{"compound": "monoclinic BaY2Si3O10", "space_group": "No. 11", "method": "r2SCAN", "CBM effective mass [m_0]": 0.49}
{"compound": "monoclinic Hg3VS2F6", "space_group": "No. 12", "method": "r2SCAN+U+rVV10", "CBM effective mass [m_0]": 6.00}
{"compound": "triclinic C11H12N2O4S", "space_group": "No. 2", "method": "r2SCAN+rVV10", "CBM effective mass [m_0]": 2.40}
{"compound": "cubic LiBa2PtO6", "space_group": "No. 225", "method": "r2SCAN", "CBM effective mass [m_0]": 0.96}
{"compound": "tetragonal Sr2CrO3Br", "space_group": "No. 129", "method": "r2SCAN+U+rVV10", "CBM effective mass [m_0]": 3.70}
{"compound": "tetragonal FrCdP", "space_group": "No. 129", "method": "r2SCAN+rVV10", "CBM effective mass [m_0]": 0.28}
{"compound": "RbK3O2", "space_group": "P-4m2", "method": "r2SCAN", "CBM effective mass [m_0]": 0.41}
{"compound": "monoclinic KNaCuP", "space_group": "No. 11", "method": "r2SCAN", "CBM effective mass [m_0]": 0.29}
{"compound": "Hg2InAlCl4", "space_group": "Cm", "method": "r2SCAN+rVV10", "CBM effective mass [m_0]": 0.72}
{"compound": "monoclinic BaLaO2I", "space_group": "No. 11", "method": "r2SCAN+rVV10", "CBM effective mass [m_0]": 0.46}
{"compound": "orthorhombic C8H4F3NO3", "space_group": "No. 62", "method": "r2SCAN+rVV10", "CBM effective mass [m_0]": 4.30}
{"compound": "monoclinic Mn(IO3)2", "space_group": "No. 4", "method": "r2SCAN", "CBM effective mass [m_0]": 1.90}
{"compound": "cubic Cs3CeF6", "space_group": "No. 225", "method": "r2SCAN+U", "CBM effective mass [m_0]": 0.51}
{"compound": "orthorhombic Tl2HgCl4", "space_group": "No. 55", "method": "r2SCAN+rVV10", "CBM effective mass [m_0]": 0.96}
{"compound": "AgCrF4", "space_group": "P21/c", "method": "r2SCAN+U", "CBM effective mass [m_0]": 2.50}
{"compound": "NaYNiWO6", "space_group": "P21", "method": "r2SCAN+U", "CBM effective mass [m_0]": 11.00}
{"compound": "triclinic MnC6H2O4N2·2H2O", "space_group": "No. 2", "method": "r2SCAN+rVV10", "CBM effective mass [m_0]": 2.10}
{"compound": "monoclinic RbCoH4", "space_group": "No. 12", "method": "r2SCAN", "CBM effective mass [m_0]": 1.30}
{"compound": "orthorhombic HgC4N2H4Br2", "space_group": "No. 74", "method": "r2SCAN+rVV10", "CBM effective mass [m_0]": 2.80}
{"compound": "monoclinic Ba2SiO4", "space_group": "No. 11", "method": "r2SCAN", "CBM effective mass [m_0]": 0.49}
{"compound": "monoclinic TlCoF4", "space_group": "No. 15", "method": "r2SCAN+U", "CBM effective mass [m_0]": 32.00}
{"compound": "cubic Ba2MgIrO6", "space_group": "No. 225", "method": "r2SCAN", "CBM effective mass [m_0]": 1.20}
{"compound": "monoclinic Ba8Cr3N8", "space_group": "No. 12", "method": "r2SCAN", "CBM effective mass [m_0]": 3.50}
{"compound": "orthorhombic In2BrCl", "space_group": "No. 38", "method": "r2SCAN+rVV10", "CBM effective mass [m_0]": 0.26}
{"compound": "triclinic RbSb2S4", "space_group": "No. 2", "method": "r2SCAN+rVV10", "CBM effective mass [m_0]": 0.55}
{"compound": "orthorhombic GeNF", "space_group": "No. 36", "method": "r2SCAN+rVV10", "CBM effective mass [m_0]": 0.36}
{"compound": "cubic perovskite CsCdF3", "space_group": "Pm-3m", "method": "r2SCAN", "CBM effective mass [m_0]": 0.43}
{"compound": "orthorhombic CsRbCuF4", "space_group": "No. 63", "method": "r2SCAN", "CBM effective mass [m_0]": 7.00}
{"compound": "LiSH·H2O", "space_group": "C2/m", "method": "r2SCAN+rVV10", "CBM effective mass [m_0]": 0.51}
{"compound": "tetragonal CuScOSe", "space_group": "No. 129", "method": "r2SCAN", "CBM effective mass [m_0]": 1.40}
{"compound": "triclinic C12H22CdCl2N4S2", "space_group": "No. 2", "method": "r2SCAN+rVV10", "CBM effective mass [m_0]": 3.50}
{"compound": "monoclinic Rb4AgAuBi2", "space_group": "No. 12", "method": "r2SCAN+rVV10", "CBM effective mass [m_0]": 0.24}